compound; system; theory; remark; result
gaseous FeCp2⁻; anion of: bis(cyclopentadienyl)iron; ωB97M-V//ωB97X-D3(BJ); the ion is at best metastable; ground-state spin multiplicity (2S + 1) 4
gaseous NbF; name: niobium monofluoride; ωB97M-V//ωB97X-D3(BJ); -; ground-state spin multiplicity (2S + 1) 5
gaseous IrO2Br2⁻; anion of: dibromodioxoiridium; ωB97M-V//ωB97X-D3(BJ); -; ground-state spin multiplicity (2S + 1) 1
gaseous IrCp(CO)(NCMe); NCMe: acetonitrile; ωB97M-V//PBE0-D3(BJ); -; ground-state multiplicity 1
gaseous HfCp2Me⁺; cation of: bis(cyclopentadienyl)(methyl)hafnium; ωB97M-V//ωB97X-D3(BJ); -; ground-state spin multiplicity (2S + 1) 1
gaseous MoCpH⁻; anion of: (cyclopentadienyl)hydridomolybdenum; ωB97M-V//ωB97X-D3(BJ); -; ground-state spin multiplicity (2S + 1) 6
gaseous Ru(PhEt)(cod); PhEt: ethylbenzene, cod: 1,5-cyclooctadiene; ωB97M-V//PBE0-D3(BJ); -; ground-state multiplicity 1
gaseous PO(OMe); name: methoxooxophosphorus; ωB97M-V//ωB97X-D3(BJ); -; ground-state spin multiplicity (2S + 1) 1
gaseous Rh(EtCp)(cod); cod: 1,5-cyclooctadiene; ωB97M-V//PBE0-D3(BJ); -; ground-state multiplicity 1
gaseous SnHMe2⁻; anion of: hydridodimethyltin; ωB97M-V//ωB97X-D3(BJ); -; ground-state spin multiplicity (2S + 1) 1
gaseous TiH2F⁺; rearranged, cation of: fluorodihydridotitanium; ωB97M-V//ωB97X-D3(BJ); -; ground-state spin multiplicity (2S + 1) 3
gaseous Sn(vinyl); name: vinyltin; ωB97M-V//ωB97X-D3(BJ); -; ground-state spin multiplicity (2S + 1) 2
gaseous SeF; -; ωB97M-V//PBE0-D3(BJ); -; ground-state multiplicity 2
gaseous HfMe(OMe); name: methoxo(methyl)hafnium; ωB97M-V//ωB97X-D3(BJ); -; ground-state spin multiplicity (2S + 1) 1
gaseous PH(CF3)⁺; rearranged, cation of: hydrido(trifluoromethyl)phosphorus; ωB97M-V//ωB97X-D3(BJ); -; ground-state spin multiplicity (2S + 1) 1
gaseous Mo(PhEt)(CO)3⁻; anion of: tricarbonyl(ethylbenzene)molybdenum; ωB97M-V//ωB97X-D3(BJ); -; ground-state spin multiplicity (2S + 1) 2